First-principles data

Calculations on Cu3NbTe2Se2 (Cmm2) with r2SCAN+rVV10 shifted to the HSE06 gap yield a theoretical offset of the absorption onset above the band gap of 0.75 eV, an optical absorption edge at 10 μm⁻¹ (direct transitions only) of 2.54 eV, a direct optical absorption coefficient α at λ = 589 nm of 0.00 per μm and a η_max of an ideal 0.5 μm thick solar cell (direct transitions only) of 10.8 %.

Calculations on Tl4AcNp3O12 (Im-3m) with DFT (r2SCAN) yield a magnetization M of 0.00 Bohr magnetons per atom.

Calculations on K2ThBr6 (P21/c) with r2SCAN+rVV10 shifted to the HSE06 gap yield an optical absorption edge at 1 μm⁻¹ (direct transitions only) of 5.73 eV, a theoretical offset of the absorption onset above the band gap of 0.16 eV, an optical absorption edge at 10 μm⁻¹ (direct transitions only) of 5.78 eV, a direct optical absorption coefficient α at λ = 589 nm of 0.00 per μm and a η_max of an ideal 0.5 μm thick solar cell (direct transitions only) of 0.0 %.

With DFT (r2SCAN), we obtain for AgSbOS (P21) a mean Bader charge on silver atoms of 0.36 e, a mean Bader charge on antimony atoms of 1.73 e, a mean Bader charge on oxygen atoms of -1.27 e and a mean Bader charge on sulfur atoms of -0.82 e.

With DFT (r2SCAN), we obtain for Mg3AsN (P4/mbm) an avg. Bader vol. (Mg) of 5.6 Å3, an avg. Bader vol. (As) of 38.2 Å3 and an avg. Bader vol. (N) of 19.5 Å3.

Calculations on NaPH2Se2 (C2/m) with r2SCAN+rVV10 shifted to the HSE06 gap yield a refractive index for 589 nm light polarised parallel to the b-axis of 1.94, an index of refraction at 35° to the a-axis for a wavelength of 589 nm of 2.10 and a refractive index (589 nm, 20° from c) of 2.45.

With r2SCAN+rVV10, we obtain for C4H18N2O9P2Zn (P-1) an effective mass of conduction electrons along a direction inclined 20° to the reciprocal lattice vector a* of 0.89 m_e, an effective electron mass along a direction 26° from [010] of 0.95 m_e and an electron effective mass at 21° from the normal to the ab plane of 1.3 m_e.

With DFT (r2SCAN), we obtain for Ti2CoGa (P4/mmm) a m(Ti) of 0.20 μB and a m(Co) of 1.66 μB.

With DFT (r2SCAN), we obtain for Ca4GaSn (C2/c) a mean Bader charge on calcium atoms of 1.29 e, a mean Bader charge on gallium atoms of -2.40 e and a mean Bader charge on tin atoms of -2.75 e.

Calculations on Ag5Zn2Al5 (C2/m) with DFT (r2SCAN) yield an absorptive part of the interband relative permittivity at 3 eV of 9.8 and an absorptive part of the interband relative permittivity at 5 eV of 2.5.

Calculations on Pb2ZnCl6 (C2/c) with r2SCAN+rVV10 yield a NN Zn–Cl separation of 2.24 Å and a NN Pb–Cl separation of 2.83 Å.

Calculations on La2Ag3Ga4Al (P-4m2) with DFT (r2SCAN) yield a bulk modulus of 83 GPa.

Calculations on Sr4PdO6 (R-3c) with DFT (r2SCAN) yield an avg. Bader vol. (Sr) of 16.5 Å3, an avg. Bader vol. (Pd) of 10.9 Å3 and an avg. Bader vol. (O) of 14.3 Å3.

Calculations on Gd5Ru2 (C2/c) with DFT (r2SCAN) yield a stiffness matrix element C11 of 86.4 GPa, a stiffness matrix element C12 of 43.3 GPa, a stiffness matrix element C13 of 45.5 GPa, a stiffness matrix element C22 of 85.5 GPa, a stiffness matrix element C23 of 49.2 GPa and a stiffness matrix element C33 of 88.6 GPa.

With r2SCAN+rVV10, we obtain for BaSrAu2Sb2 (P-3m1) a 5p orbital population per Ba atom (occupied states) of 6.0, an occupied Ba 5p band center relative to the Fermi level of -14.25 eV, a 5d orbital population per Au atom (occupied states) of 9.8, an occupied Au 5d band center relative to the Fermi level of -5.16 eV, a 5s orbital population per Sb atom (occupied states) of 1.7 and an occupied Sb 5s band center relative to the Fermi level of -9.90 eV.

Calculations on Nb2IrPd (P4/mmm) with DFT (r2SCAN) yield a real part of the relative permittivity at 633 nm of -3.7 and an imaginary permittivity ε″ at 633 nm of 37.